Calculated properties

cubic Na₃PoF (space group Pm3̄m, cubic), neutral fluorine vacancy (V_F), 40-atom supercell, elemental reference states
functional: r²SCAN+D4
formation energy E_f: 6.4 eV

rammelsbergite (NiAs2) (space group Pnnm), (100) surface, 4.7 Å film
functional: PBEsol
average DOS within approximately ±0.2 eV of the Fermi level: 0.637 states/eV per atom

orthorhombic TlBr (space group Cmcm, orthorhombic), 2D form, 2 monolayers
functional: LDA
valence band maximum below the vacuum level: 5.5 eV

tetragonal GdMn₂Si₂(100) surface (space group I4/mmm, tetragonal), t_film = 7.7 Å
functional: SOGGA
work function Φ: 4.0 eV

monoclinic AsPN₂F₄ (space group Cm, monoclinic)
functional: rVV10
conduction-band effective mass: 0.87 m_0

RbKI2O6 (space group Pm), neutral O vacancy (1-fold site), 30-atom cell, from the pure elements
functional: HSE06
remark: doubtful: two programs disagree under PBEsol
formation energy E_f: 1.5 eV

tetragonal ordered MgSn₀.₅Si₀.₅As₂ (space group I4̄, tetragonal)
functional: HISS
calculated smallest direct gap: 2.210 eV

NbS2 (space group P-6m2), sheet, 3 layers
functional: LDA
work function Φ: 6.4 eV

monoclinic Sn₅Se₄ (space group P2₁/c, monoclinic), neutral selenium vacancy (V_Se) (site 1 of 2), 36-atom supercell, Sn-rich conditions
functional: TM
remark: doubtful: it includes the strain energy of another functional's geometry
formation energy E_f: 0.7 eV

tetragonal RuIr₃(110) surface (space group P4/mmm, tetragonal), t_film = 3.8 Å
functional: r2SCAN
average nearest-neighbor distance ⟨dNN⟩: 2.550 Å
height difference between the highest and lowest nuclei in the film: 1.780 Å
shortest nearest-neighbor distance: 2.530 Å

orthorhombic AgCuNiSn(100) surface (space group Ama2, orthorhombic), t_film = 8.7 Å
functional: HSE06
work function Φ: 4.6 eV

orthorhombic PtSnS(100) surface (space group Pca2₁, orthorhombic), t_film = 9.2 Å
functional: r2SCAN
remark: doubtful: this method may have relaxed the cell to another structure than the given one
valence band maximum below the vacuum level: 4.8 eV

zinc blende ZnTe
functional: r2SCAN
lattice parameter along the a axis: 6.113 Å
measured: a = 6.102 Å (sphalerite, 298 K)

BaMgS2 (space group Pmmn), (001) surface, 9.4 Å film
functional: HSE06
valence band maximum below the vacuum level: 5.0 eV

monoclinic ordered Cs₀.₄Na₀.₆Br (space group C2/m, monoclinic)
functional: PBEsol
remark: doubtful
reciprocal of the direction-averaged inverse hole effective mass: 1.341 m_0

rhombohedral ordered ZnS₀.₇₅Te₀.₂₅ (space group R3m, rhombohedral), substitutional chlorine impurity at the tellurium site (Cl_Te) (site 2 of 2), 1-in-6 replacement
functional: r2SCAN
energy of substitution: 0.3 eV

trigonal Ti₃TaIn₂C₂ (space group P3m1, trigonal), substitutional zirconium impurity at the tantalum site (Zr_Ta), 1-in-4 replacement
functional: r²SCAN+SOC
remark: doubtful: it includes the strain energy of another functional's geometry
energy of substitution: -0.3 eV

fluorite-type PtSn₂, substitutional copper impurity at the platinum site (Cu_Pt), 12.5% Cu doping
functional: r2SCAN
lattice parameter along the a axis: 6.476 Å
avg. dopant–NN distance (8 neighbors): 2.778 Å
lattice volume change on a per-atom basis: -0.364 %

trigonal Zr₈In₂C₃N₃ (space group P3̄m1, trigonal), substitutional lead impurity at the zirconium site (Pb_Zr) (next to 6 C), 1-in-24 replacement
functional: r²SCAN+SOC
remark: doubtful: it includes the strain energy of another functional's geometry
energy of substitution: 8.1 eV

YAgAl (space group P-6m2), (11-20) surface, 11.4 Å film
functional: HSE06
remark: doubtful: the cells may differ in a second way, such as a distortion that only some of them made, so their differences needn't come from the stated change
work function Φ: 3.8 eV

NiSiP2 (space group P3m1), (11-20) surface, 3.4 Å film
functional: r²SCAN+rVV10
surface energy per unit area: 1.2 J/m²

tetragonal LaCoC (space group P4₂/mmc, tetragonal), substitutional zirconium impurity at the lanthanum site (Zr_La), 1-in-8 replacement
functional: PBEsol
energy of substitution: -0.3 eV

tetragonal Au₄Cu(110) surface (space group I4/mmm, tetragonal), t_film = 8.1 Å
functional: r2SCAN
work function Φ: 5.0 eV

ScTi2Al4 (space group I4/mmm), Hf substituting for Ti, 1 in 8
functional: PBEsol
average DOS within approximately ±0.4 eV of the Fermi level: 0.888 states/eV per atom

A15 V₃Si (space group Pm3̄n, cubic), substitutional lead impurity at the silicon site (Pb_Si), 25% Pb doping
functional: r2SCAN
lattice parameter along the a axis: 4.762 Å
avg. dopant–NN distance (12 neighbors): 2.778 Å
lattice volume change on a per-atom basis: 5.478 %

tetragonal Zr₂ZnIn(100) surface (space group I4/mmm, tetragonal), t_film = 6.5 Å
functional: r2SCAN
average nearest-neighbor distance ⟨dNN⟩: 2.983 Å
height difference between the highest and lowest nuclei in the film: 4.738 Å
shortest nearest-neighbor distance: 2.956 Å

rhombohedral In₄GaAl₂As₇ (space group R3m, rhombohedral), neutral indium vacancy (V_In) (site 3 of 4), 42-atom supercell, elemental reference states
functional: r2SCAN
formation energy E_f: 3.4 eV

tetragonal BeCdO₂(110) surface (space group I4̄2d, tetragonal), t_film = 9.8 Å
functional: PBEsol
valence band maximum below the vacuum level: 6.0 eV

Pa3As4 (space group I-43d), P substituting for As, 1 in 16
functional: HISS
average DOS within approximately ±0.4 eV of the Fermi level: 0.818 states/eV per atom

triclinic Cd₅ZnS₄Se₂ (space group P1, triclinic), substitutional chlorine impurity at the sulfur site (Cl_S) (site 1 of 4), 1-in-8 replacement
functional: N12
energy of substitution: 0.6 eV

monoclinic Sr₄O₃F₂(001) surface (space group C2/m, monoclinic), t_film = 15.3 Å
functional: LDA
calculated Eg: 3.3 eV

rhombohedral SrPdNiZn (space group R3m, rhombohedral)
functional: r2SCAN
average volume per atom: 21 Å³/atom